Simulation summary

Formula, Case, Method, Remark, Result
gas-phase proton-transfer reaction Rh(CH2CHCH2)3 + CH3SH → Rh(CH2CHCH2)2(CH3S) + CH3CHCH2, -, ωB97M-V//ωB97X-D3(BJ), this method missed its lab check on transition metals' reaction enthalpies, molar reaction enthalpy Δ_rH at T = 298 K -13.4 kJ mol⁻¹; ΔG_r at 1 bar and 100 °C -22.5 kJ mol⁻¹; ΔG_r at 1 bar and 200 °C -24.3 kJ mol⁻¹; ΔG_r at 1 bar and 300 °C -26.0 kJ mol⁻¹; ΔG_r at 1 bar and 400 °C -27.5 kJ mol⁻¹
Ir(111) with fcc-site O at one-quarter-monolayer coverage in a (2×2) arrangement, "band of the antisymmetric Ru-C stretch of CH bonded to two C and Ru (mixed with the skeletal bend at C bonded to three C and Ru; skeletal bend at CH bonded to two C and Ru; the lower in wavenumber of 2 such; one mode per cell) at the reacting site after the step Ru(EtCp)2 → C14H17Ru* + H* (Ru(EtCp)2 dissociates at a C-H bond of an ethyl's CH3), simulation cell of 1.0 nm²", DFT (PBEsol), such values missed their lab check in r2SCAN+rVV10; the product may have lower forms, harmonic frequency 406 cm⁻¹
"thermal ALD of CuAl on Al/Cu-terminated η2-CuAl(001) (axes b < c < a) from [CuI]3, then AlCl3, then H2", "doses: 10 Pa for 2 s then 100 Pa for 10 s then 100 Pa for 10 s, with 5 s purges", a mean-field microkinetic model on r2SCAN+rVV10//rev-vdW-DF2 (worse than guessing on published processes), "this model missed its lab check; growth may be false or begin too cold, as the functionals may put it too far downhill; growth from the precursor alone may be false; saturation is unsure, as dense layers rebuild the surface; no growth of CuAl", net Al loading per cycle at T = 100 °C -0.0079 atoms/nm²; net Cu loading per cycle at T = 100 °C 0.13 atoms/nm²
"HF-modified α-quartz SiO2(0001) (initially bare, siloxane-bridged, 7.0 HF/nm²)", "recoil ejection of H2O from the surface, 1.44 nm² cell at 0 K, H2O (no covalent bonds to the surface, O 0.60 Å under the highest atom) kicked as a whole along the outward normal", r2SCAN meta-GGA, not checked against measurements, "E_removal (neutral H2O to infinite separation, unrelaxed) 0.80 eV"